[r2SCAN] Ca₂AsBr [R3̄m, No. 166]: volume = 28.3 Å³ per atom
[r2SCAN+rVV10] Sc2Te3 [P3m1]: net magnetic moment = 0.00 μB per atom
[HSE06] Zr8Mo4O16(AsO4)(PO4)7 [P1]: volume = 16.0 Å³ per atom
[r2SCAN] Fe₆Co [R3̄m, No. 166]: density = 8.13 g/cm³, energy above competing phases = 7 meV/atom, cohesive energy = 4.74 eV/atom, states at Fermi level = 0.59 per eV per atom
[HSE06] bismuth tetratitanate [C2/c, No. 15], carriers: electrons: electron mass in HSE06, in the lightest direction = 0.89 mₑ, electron mass in HSE06, in the heaviest direction = 7.32 mₑ, density-of-states mass of the electrons in HSE06 = 2.38 mₑ, assured density-of-states mass of the electrons in HSE06 = 1.38 mₑ, complexity factor of the electrons in HSE06 = 1.5, assured complexity factor of the electrons in HSE06 = 0.6
[r2SCAN] calcium cyanamide [R3̄m, No. 166], (011̄2) surface: surface energy = 0.49 J/m²
[HSE06] Ca₇ScTa₃₂O₈₈ [P312, No. 149]: computed band gap = 0.00 eV
[r2SCAN] NaGaTe2 [I-42d]: electronic permittivity by r2SCAN = 6.15